Simulation summary

GeAs4Se7 (space group P-3m1), (0001) surface, ending in Se over As, Se and As, from the bulk band edges
functional: hybrid DFT (HSE06)
ionization potential (IP): 5.32 eV

PtCa3Si3(2 0 -1) slab (space group No. 12), Ca-terminated, with Ca and CaSi beneath
functional: DFT (r2SCAN)
outward displacement of the outermost Ca atoms relative to the slab centre: -0.06 Å

MnNdPO(1 0 1) slab (space group No. 129), P-terminated, with MnO beneath
functional: DFT (r2SCAN)
remark: 4f levels left out
occupied surface-state level above the bulk VBM: 0.26 eV
mean tensile surface stress (τ_11 + τ_22)/2: 0.9 N/m

PtS (space group P42/m), Er on Pt's site, site 2e at 0 0 0.25, in the growth that favours it most
functional: r2SCAN with HSE06 band edges
formation energy E_f of the defect with charge +1 for a Fermi level at the top of the valence band: 0.14 eV
formation energy E_f of the defect with charge 0 for a Fermi level at the top of the valence band: 1.35 eV

orthorhombic inverse perovskite Sr3SiO, oxygen vacancy defect
functional: r2SCAN+rVV10 with HSE06 band edges
remark: further charges may be stable
number of unpaired electrons in the +1 charge state: 1
number of unpaired electrons in the 0 charge state: 0.00

MnRb2Te2(1 1 0) slab (space group No. 72), Rb-terminated, with Te beneath, from the bulk band edges
functional: r2SCAN+rVV10
electron affinity χ: 0.49 eV

lithium orthothioborate (Li3BS3) (space group No. 62), lithium vacancy defect, 8d: 0.17, 0.51, 0.6
functional: r2SCAN with HSE06 band edges
remark: further charges may be stable
E(0/−) - E_VBM: 1.40 eV
E_CBM - E(0/−): 2.73 eV

Mg2TeSe (space group Cm), (11-3) surface, ending in Mg2TeSe over Mg2TeSe, from the bulk band edges
functional: hybrid DFT (HSE06)
electron affinity χ: 3.24 eV

Hf2N2S (space group No. 71), sulfur self-interstitial
functional: hybrid DFT (HSE06)
remark: further charges may be stable
E(0/2−) - E_VBM: 2.08 eV
E_CBM - E(0/2−): 1.12 eV

skutterudite iridium triarsenide, nitrogen on the arsenic site
functional: r2SCAN with HSE06 band edges
remark: further charges may be stable
number of unpaired electrons in the -1 charge state: 1
number of unpaired electrons in the -2 charge state: 0.00

LaZn2InAl (space group I-4m2), (101) surface, ending in Zn over In
functional: DFT (r2SCAN)
vacuum work function: 4.40 eV

cubic SrTiO3 (space group Pm-3m), Cu on Sr's site
functional: r2SCAN with HSE06 band edges
remark: The perfect crystal gains by a distortion that a defect or a carrier set off in another calculation, so it is probably unstable at 0 K, and these numbers are for the undistorted form
ZPL energy for electron capture by the +1 charge state: 1.99 eV
Franck-Condon shift d_FC for capture of an electron by a center of charge +1: 1.04 eV
average vibrational quantum for electron capture by a centre of charge +1: 73 meV
lower bound on the Huang–Rhys factor S for electron capture in charge state +1: 14.3
classical barrier for nonradiative electron capture in the +1 charge state: 0.21 eV
emission peak energy for radiative electron capture in charge state +1: 0.95 eV

protactinium(V) chloride (PaCl5) (space group No. 15), (1 1 0) surface, Cl-terminated, with Cl and Cl beneath
functional: r2SCAN+rVV10
mean tensile surface stress (τ_11 + τ_22)/2: 0.0 N/m

barium borophosphate (BaBPO5) (space group No. 152), (11-20) surface, terminated by 2 O, with 2 O, Ba2P2, 2 O, B, O, 2 O and 2 O beneath, from the bulk band edges
functional: hybrid DFT (HSE06)
ionization potential (IP): 8.00 eV

La4Sn2O (space group I4/mmm), (103) surface, ending in half a plane of La over La and Sn
functional: DFT (r2SCAN)
outward displacement of the outermost La atoms relative to the slab centre: -0.02 Å

hafnium(IV) silicate (HfSiO4) (space group No. 141), titanium–vacancy complex (Ti_Hf–Vac_O)
functional: DFT (r2SCAN)
remark: some electrons of Ti_Hf–v_O(-3) may be the host's own
binding energy E_b (Ti_Hf[−] + Vac_O[2−] → (Ti_Hf–Vac_O)[3−], positive = bound): 0.47 eV

NiPt8 (space group I4/mmm), (100) surface, ending in half a plane of NiPt2 over 3 Pt
functional: DFT (r2SCAN)
mean tensile surface stress (τ_11 + τ_22)/2: 2.7 N/m

BeCu2SiS4 (space group No. 121), silicon on the beryllium site, in the growth environment that most promotes this defect
functional: r2SCAN with HSE06 band edges
remark: further charges may be stable
formation energy E_f of the defect with charge +2 for a Fermi level at the top of the valence band: 0.26 eV
formation energy E_f of the defect with charge +1 for a Fermi level at the top of the valence band: 1.22 eV
formation energy E_f of the defect with charge 0 for a Fermi level at the top of the valence band: 2.52 eV
formation energy E_f of the defect with charge -1 for a Fermi level at the top of the valence band: 4.54 eV
formation energy E_f of the defect with charge -2 for a Fermi level at the top of the valence band: 6.54 eV
formation energy E_f of the defect with charge -3 for a Fermi level at the top of the valence band: 9.44 eV

high-pressure cubic palladium difluoride(1 0 0) slab, F-terminated, with Pd beneath, from the bulk band edges
functional: hybrid DFT (HSE06)
ionization potential (IP): 7.53 eV

strontium selenite (SrSeO3) (space group No. 11), (0 0 1) surface, O-terminated, with Se beneath, from the bulk band edges
functional: DFT (r2SCAN)
electron affinity χ: 1.59 eV

diantimony triselenide (Sb2Se3) (space group No. 12), nitrogen on the selenium site, 4i site at (0.12, 0, 0.96)
functional: hybrid DFT (HSE06)
E(0/−) - E_VBM: 0.00 eV
E_CBM - E(0/−): 0.83 eV

aluminium arsenide (AlAs), vacancy–hydrogen complex (Vac_Al–H_i)
functional: DFT (r2SCAN)
remark: v_Al–H_i can rearrange into a lower defect
E(+/0) - E_VBM: -0.04 eV
E(0/−) - E_VBM: 0.53 eV
E(−/2−) - E_VBM: 0.85 eV

HgGeSe (space group C2/m), (001) surface, ending in HgSe over Ge
functional: r2SCAN+rVV10
vacuum work function: 4.55 eV

Al2Au3Sr(1 0 0) slab (space group No. 62), Au-terminated, with Sr beneath
functional: DFT (r2SCAN)
vacuum work function: 3.19 eV